Computed values

With ωB97M-V//r2SCAN+rVV10 with a CCSD(T) cluster correction, we obtain for the etch step (*N)2(*NH)Si(NH2) + HCl(g) + H2O(g) → (*N)2(*NH)SiCl + H2O(g) + NH3(g) (HCl replacing NH2, with H2O as the proton's relay) on β-Si<sub>3</sub>N<sub>4</sub>(0001) passivated by 6.0 NH<sub>2</sub> and 6.0 NH per nm² (simulation cell with a 1.50 nm² cross-section parallel to the surface) (remark: not checked against measurements; a proton is already shared or passed in the adsorbed state) a co-adsorption energy of both molecules before reaction (negative if bound) of -1.53 eV.

With RPBE//r2SCAN+rVV10, we obtain for the etch step (*O)2Si(OH)2 + HF(g) + NH3(g) → (*O)SiF(OH)2 + *OH + NH3(g) (HF breaking the Si-O back bond, with NH3 as the proton's relay) on α-quartz SiO2(0001) with 9.7 geminal silanols per nm² (1.44 nm² cell) (remark: not checked against measurements; a proton is already shared or passed in the adsorbed state) a co-adsorption energy of both molecules before reaction (negative if bound) of -0.72 eV.

With r2SCAN+rVV10, we obtain for the etch step (*Ge)GeH3 + HF(g) + H2O(g) → *GeH + GeH3F(g) + H2O(g) (HF breaking the last Ge-Ge back bond, with H2O as the proton's relay) on H-Ge(111) surface with each top Ge atom singly terminated (computational cell spanning 1.25 nm² in the surface plane) (remark: not checked against measurements) a co-adsorption energy of both molecules before reaction (negative if bound) of -0.75 eV, a reaction energy (from the separated reactants to the separated products) of 0.11 eV, a reaction energy (from the separated reactants to the adsorbed products, before desorption) of -0.39 eV and a desorption energy of both gaseous products of 0.50 eV.